Calculations on LaMgGa in P-62m with r2SCAN yield an intensity reflection coefficient at 450 nm of 62 %, an intensity reflection coefficient at 550 nm of 63 %, an intensity reflection coefficient at 633 nm of 63 % and an intensity reflection coefficient at 650 nm of 63 %.